First-principles data

Crystal; Space group; Functional; Interband ε2 (0.5 eV); Interband ε2 (0.75 eV); Interband ε2 (1 eV); Interband ε2 (1.25 eV); Interband ε2 (1.5 eV); Interband ε2 (2 eV)
Ba₃AgAu₂; Cmmm; r²SCAN; 10; 3.3; 3.6; 5.3; 6.8; 5.7